Computed values

According to r²SCAN, a neutral V(Ga) center in Ga2SbP in I-42d has a total magnetic moment change ΔM upon vacancy formation of 0.00 μB.
According to r²SCAN, a neutral V(O) center in CaTeO4 (calcium tellurate) in Pbcn has a total magnetic moment change ΔM upon vacancy formation of 0.00 μB.
At the r2SCAN+rVV10 level, a neutral V(Te) center in CuIn2AsTe2 in I-4m2 shows a total magnetic moment change ΔM upon vacancy formation of 0.00 μB.
At the r2SCAN+rVV10 level, a neutral N vacancy in MgSnN2 in R-3m (remark: unsure) shows a total magnetic moment change ΔM upon vacancy formation of 0.00 μB.
According to r²SCAN, a neutral V(O) center in HfTi2O6 in Pbcn has a total magnetic moment change ΔM upon vacancy formation of 0.00 μB.
According to r²SCAN, a neutral Al vacancy in Ba3AlAs3 in Cmce has a total magnetic moment change ΔM upon vacancy formation of 0.00 μB.
At the r2SCAN+rVV10 level, a neutral V(W) center in WSeS (tungsten sulfoselenide) in P-3m1 shows a total magnetic moment change ΔM upon vacancy formation of 0.00 μB.
According to r2SCAN+rVV10, a neutral V(S) center in MgHg3S4 in I-42m has a total magnetic moment change ΔM upon vacancy formation of 0.00 μB.